Computed values

Ag2SnSTe2 [P3m1]; r²SCAN-L; average DOS within approximately ±0.2 eV of the Fermi level: 0.648 states/eV per atom
RuIrNi3Al5 [P4mm], +1% equibiaxial strain in (001); DFT-PBEsol; average DOS within approximately ±0.2 eV of the Fermi level: 0.435 states/eV per atom; average of the two in-plane principal stresses (tension taken as positive): 2.084 GPa
Y2SiSe [R-3m]; DFT (r2SCAN); average DOS within approximately ±0.2 eV of the Fermi level: 0.170 states/eV per atom; ⟨vF⟩: 5.089 10⁵ m/s
Sc3RuIr2Pb3 [P-62m]; LAK (remark: doubtful); average DOS within approximately ±0.2 eV of the Fermi level: 0.427 states/eV per atom
MoIr5Si4 [P4/mmm]; hybrid DFT (HSE06); average DOS within approximately ±0.2 eV of the Fermi level: 0.279 states/eV per atom
SnSi5C2 [Pmm2], applied [010]–[100] shear of +5.4%; r²SCAN+rVV10; average DOS within approximately ±0.2 eV of the Fermi level: 0.263 states/eV per atom
Ti2Ag5 [R-3m]; DFT (r2SCAN); average DOS within approximately ±0.2 eV of the Fermi level: 0.546 states/eV per atom
VTl2F4 [I4/mmm], -3% equibiaxial strain in (110); BEEF-vdW; average DOS within approximately ±0.2 eV of the Fermi level: 0.208 states/eV per atom; near-EF spin polarization: 87.80 %; largest local magnetic moment (spin contribution): 2.627 μB
ZrAgZn2 [Fm-3m]; WC; average DOS within approximately ±0.2 eV of the Fermi level: 0.457 states/eV per atom; ⟨vF⟩: 5.017 10⁵ m/s
hexagonal tantalum diboride, ε_[11-20] = +2.4%, uniaxial; MS2; average DOS within approximately ±0.2 eV of the Fermi level: 0.328 states/eV per atom; ⟨vF⟩: 8.841 10⁵ m/s; strain-induced change in total energy: 8.603 meV/atom; uniaxial stress σ (positive in tension): 12.10 GPa
Ag2NiCu2Al5 [Cm]; DFT (r2SCAN); average DOS within approximately ±0.2 eV of the Fermi level: 0.221 states/eV per atom
PtAgCu2 [Pmm2]; DFT (r2SCAN); average DOS within approximately ±0.2 eV of the Fermi level: 0.346 states/eV per atom
V3WC4 [P4/mmm]; hybrid DFT (HSE06); average DOS within approximately ±0.2 eV of the Fermi level: 0.423 states/eV per atom; C11: 691.8 GPa; C12: 237.5 GPa; C13: 159.2 GPa; C44: 216.4 GPa
UFe2Si2 [I4/mmm], +0.75% equibiaxial strain in (001); LDA (VWN); average DOS within approximately ±0.2 eV of the Fermi level: 0.900 states/eV per atom; largest local magnetic moment (spin contribution): 0.000 μB
La2BiAs [P4/mmm]; DFT (r2SCAN); average DOS within approximately ±0.2 eV of the Fermi level: 0.055 states/eV per atom
Ag2HgPbS2Te2 [C2], ε_[010] = +2%, uniaxial; DFT (r2SCAN); average DOS within approximately ±0.2 eV of the Fermi level: 0.170 states/eV per atom; strain-induced change in total energy: 0.669 meV/atom; uniaxial stress σ (positive in tension): 0.374 GPa